Calculated properties

We ran HSE06 on r2SCAN geometries on a Zn atom (neighbours O at 1.92, 1.94 and 2.27 Å; H at 1.58 Å; nearest metal Zn at 2.73 Å; 1.58 Å from the defect) at interstitial H (charge -1; as H on metal; nearest metals Zn at 1.6 Å, Zn at 2.0 Å, Zn at 2.7 Å, Zn at 2.9 Å and Zn at 3.0 Å) in amorphous Ga-Zn-O with Ga:Zn = 1:2 (remark: such values missed their lab check; a learned potential made the glass; usually not the lowest form at this charge; includes a lasting rearrangement of the glass) and found that its ⁶⁷Zn NMR quadrupolar coupling parameter C_Q is 36.7 MHz and its quadrupolar asymmetry parameter η_Q is 0.84.
When a Zn atom (bonded to 4 O; 3.10 Å from the defect) at interstitial H (charge -1; as a hydroxyl; nearest metals Zn at 2.5 Å, In at 2.8 Å, Zn at 2.9 Å, Zn at 3.1 Å and In at 3.1 Å) in amorphous In-Zn oxide (In:Zn = 1:2) is calculated with r2SCAN meta-GGA (remark: such values missed their lab check; a learned potential made the glass; it may ionize in a larger cell; metals trap two of the electrons, and in HSE06 such forms are almost never as stable as charge +1), the ⁶⁷Zn NMR quadrupolar coupling parameter C_Q is -16.1 MHz and the quadrupolar asymmetry parameter η_Q is 0.88.